* Ni3B4 (space group Immm), (101) surface, no spin: DFT-PBEsol electron work function 5.27 eV
* FeW18S35 (space group P3m1): r2SCAN+rVV10 (remark: the magnetic order is undecided) maximum on-site magnetic moment 3.27 Bohr magnetons, net magnetization 0.05 T, energy by which FM order is favored over the best competing order 0.0 meV per magnetic atom